{"compound": "MgIn2HfO6", "space_group": "R3", "method": "r2SCAN+D3(BJ)", "hole effective mass (harmonic mean over directions) [m₀]": 2.605, "highest zone-center phonon frequency of the computed cell [cm⁻¹]": 676.4}
{"compound": "ordered K0.5Rb1.5Se0.5Te0.5", "space_group": "R3m", "method": "mBEEF", "remark": "doubtful", "hole effective mass (harmonic mean over directions) [m₀]": 3.130}
{"compound": "Ca2SnSe3", "space_group": "P-3m1", "method": "DFT (r2SCAN)", "hole effective mass (harmonic mean over directions) [m₀]": 0.383}
{"compound": "Ag2GeS2Te", "space_group": "Cmc21", "method": "v2-sregTM", "hole effective mass (harmonic mean over directions) [m₀]": 0.240}